Calculated properties

We ran rev-vdW-DF2 on the hydrogen atom adsorbed on the Al/Ru termination of RuAl(110) (H at its most stable site, 1.3 atoms/nm²) (remark: this method missed its lab check on pure metals) and found that its chemisorption energy of hydrogen (reference: 0.5 H2 gas, exothermic negative) is -0.67 eV.
We ran r2SCAN meta-GGA on Sc migration by the vacancy mechanism in Ir (space group Fm-3m) (on Ir's site, paired with a vacancy of Ir) and found that its Bader atomic charge of scandium in the transition-state configuration is 1.63 e, its m_Sc at the TS is 0 Bohr magnetons, its relaxation volume at the saddle point is 1.7 Å^3 and its shortest Sc-Ir interatomic distance at the saddle point is 2.66 angstrom.
We ran PBEsol ΔSCF on HSE06 geometries on a Hf atom (bonded to 6 O at 1.92 to 2.35 Å; 3.4 Å from the defect's centre; 1.2 Å into the monoclinic HfO2 from the interface) at an O vacancy (charge 0; 3.4 Å into the monoclinic HfO2 from the interface) in a stack of amorphous SiO2 with a monoclinic HfO2(001) overlayer (remark: atoms' shifts narrowly missed their lab check; one small model of the interface; the frozen core made Hf's shifts 21% too large in test molecules) and found that its shift in the hafnium 4f binding energy from its average in the interior of the monoclinic HfO2 in the structure without the defect is -0.29 eV, its initial-state contribution to the Hf 4f core-level shift relative to the average line inside defect-free monoclinic HfO2 is -0.26 eV and its final-state contribution to the Hf 4f core-level shift relative to the average line inside defect-free monoclinic HfO2 is -0.03 eV.
We ran ωB97X-D3(BJ) on the transition state of the gas-phase ligand exchange Co(EtCp)2 + AlH3 → CoH(EtCp) + AlH2(EtCp) (quartet path, step 1 of 2) and found that its Al-C internuclear distance for the bond formed in going from reactants to products is 2.37 angstrom and its Mayer bond order of the new Al–C bond made by the reaction is 0.37.
We ran transition-state theory on r²SCAN+rVV10 on the reaction AlMe2(OiPr) → AlMe(OiPr)* + Me* (dissociative adsorption) on adsorbate-free Ta(110) (surface cell area 1.23 nm²) (remark: this method missed its lab check on barriers; a barrierless path may exist; a lower path may exist; the saddle may be that of another motion) and found that its log10 of the rate constant in s⁻¹ from the adsorbed state at 100 °C is 12.0.
When a C atom (in a molecule with no bond to the surface; bonded to 2 H and 2 C; one of 2 alike) of intact adsorbed BuOH on α-cristobalite SiO2(101) with 4.9 single silanols per nm² (coverage 0.61 per nm²) is calculated with HSE06 ΔSCF on r²SCAN+rVV10 geometries (remark: not checked against measurements), the core-level C 1s binding-energy shift (relative to C bonded to 2 H and 2 C in gaseous BuOH, a mean over 2 such atoms) is -0.17 eV.
We ran r²SCAN+rVV10 on a freestanding Hf0.5Zr0.5O2 membrane with (010) faces and 6 cation layers, derived from the polar oIII polymorph (Pca2_1) (polar axis c, Hf and Zr in alternate planes, 2×1 cell, bare, doped with 1 Sr for Hf and 1 O vacancy per 53 Å² cell, dopants in the second cation layer) (remark: not checked against measurements; the k-mesh can miss a band edge) and found that its IE (dopant-side face) is 7.35 eV, its ionisation potential of the surface furthest from the dopants is 8.11 eV, its electron affinity (EA) at the face closest to the dopants is 3.16 eV, its electron affinity Eea of the film face away from the dopants is 3.92 eV and its computed band gap Eg (counting any surface states) is 4.19 eV.
We ran HISS + one-dimensional multiphonon theory with HSE06 coupling on O-site F (FO) in wurtzite beryllium monoxide (N↑ − N↓ equivalent to 1 μB at q = -2 and 0 μB at q = -3, higher-lying local minimum at q = -3) (remark: one charge is never the lowest (negative U); the repulsion is overstated; such values missed their lab check badly, and real capture can be far faster) and found that its direct non-radiative multiphonon capture cross-section for electrons at 300 K, defect initially in charge state -2 is 1.7e-22 cm².
When an O vacancy near the interface of Al2O3 on Si(001) (0.5 Å into the amorphous Al2O3 from interface 2, the lower (001) face of Si against Al2O3, at a site bonded to 1 Al + 1 Si, Fermi level at the VBM of Si, against O2 molecules) is calculated with r2SCAN meta-GGA (remark: one site in one model; includes a wider rearrangement of the stack; not converged with the cell's size; a lower structure may be missing; not checked against measurements), the E_form(q = +2) is 6.06 eV.
We ran r²SCAN on r²SCAN+rVV10 geometries on an isolated (0001)-oriented La2O3 film with 6 cation layers, taken from the hexagonal P-3m1 structure (Sc-doped, 1 Sc for La per 53 Å² cell, dopants in the topmost cation plane, bare, 2 × 2 lateral supercell, indexing cell 3.9 × 3.9 × 6.1 Å) (remark: the same calculation in r2SCAN+rVV10 missed its lab check; includes a lasting rearrangement of the host) and found that its segregation energy relative to the film centre, negative if favourable is 0.114 eV per Sc.
We ran LAK ΔSCF on r²SCAN geometries on an O atom (bonded to 3 Hf at 2.04 to 2.09 Å; 3.0 Å from the defect's centre; 4.4 Å into the monoclinic HfO2(010) from the electrode's outer plane) at Si on Hf's site (2.0 Å into the monoclinic HfO2(010) from the electrode's outer plane) in a stack of W(110)–monoclinic HfO2(010)–W(110) junction with O added at an areal density of 5.6 nm⁻² (remark: atoms' shifts narrowly missed their lab check; one small model of the interface; includes a wider rearrangement of the stack) and found that its EB(O 1s, with defect) − EB(O 1s, same atom without defect) is -0.71 eV.
When MoCl5 adsorbed on Mo(110) precovered with 10.7 CO per nm² (1.12 nm² cell) is calculated with rev-vdW-DF2 (remark: an adsorbed state may be short-lived; only a state on top of the layer, and a chemisorbed one may have been missed; it may split as it lands), the Bader net charge Q_ads is 0.16 e, the work-function difference between the surface with and without the adsorbate is -0.51 eV and the wavenumber of the stiffest harmonic adsorbate mode is 429 cm-1.
We ran r²SCAN+rVV10 on octafluorocyclobutane adsorbed on Ge(100)-(2×1), with one H on each dimer atom (adsorbed without dissociation, 0.78/nm²) (remark: not checked against measurements) and found that its E_ads (negative for stable adsorption) is -0.31 eV.
We ran G0W0@ωB97X-D3(BJ)//ωB97X-D3(BJ) on gaseous BEtCl (name: chloro(ethyl)boron) (remark: not checked against measurements) and found that its EB of occupied level 1 (numbered from the HOMO, degenerate levels grouped) is 8.2 eV, its EB of occupied level 2 (numbered from the HOMO, degenerate levels grouped) is 12.0 eV, its EB of occupied level 3 (numbered from the HOMO, degenerate levels grouped) is 12.3 eV, its EB of occupied level 4 (numbered from the HOMO, degenerate levels grouped) is 12.7 eV, its EB of occupied level 5 (numbered from the HOMO, degenerate levels grouped) is 12.7 eV and its EB of occupied level 6 (numbered from the HOMO, degenerate levels grouped) is 12.9 eV.
When the recoil ejection of AlCl from the surface of initially clean Al(110) surface with Cl at a coverage of 1.1 × 10¹⁴ cm⁻² (kick along the outward normal to the group fragment of 1 Al and 1 Cl as a whole, which has 7 Al-Al bonds to the surface and whose Al lies 2.15 Å below the highest atom, 0.90 nm² cell at 0 K, one trajectory after a recoil of 2.704 eV) is calculated with r²SCAN molecular dynamics, the force pulling the fragment of 1 Al and 1 Cl back (at 20.77 fs) is 1.18 eV/Å, the force pulling the fragment of 1 Al and 1 Cl back (at 38 fs) is 1.29 eV/Å, the force pulling the fragment of 1 Al and 1 Cl back (at 65.19 fs) is 1.04 eV/Å, the force pulling the fragment of 1 Al and 1 Cl back (at 92.46 fs) is 0.68 eV/Å, the force pulling the fragment of 1 Al and 1 Cl back (at 135.31 fs) is 0.47 eV/Å and the force pulling the fragment of 1 Al and 1 Cl back (at 189.85 fs) is 0.18 eV/Å.
We ran r²SCAN ΔSCF on r²SCAN+rVV10 geometries on a C atom (in C5H8InO3; bonded to 3 H and C; one of 2 alike) of the adsorbed product of the step O-In(acac)2* + H2O → O-In(OH)(acac)* + Hacac (earlier: In(acac)3 binds at O-H and loses acac as Hacac) on a-InGaZnO4 (6.9 OH/nm²) (adsorbate coverage of 0.86 per nm²) (remark: not checked against measurements; one small patch, and a learned potential made the glass; the surface is metastable, as it has a lower form; the product may have lower forms) and found that its core-level C 1s binding-energy shift (relative to C bonded to 3 H and C in gaseous In(acac)3) is -1.16 eV, its initial-state part of the C 1s shift (relative to C bonded to 3 H and C in gaseous In(acac)3) is -0.24 eV and its final-state (screening) part of the C 1s shift (relative to C bonded to 3 H and C in gaseous In(acac)3) is -0.92 eV.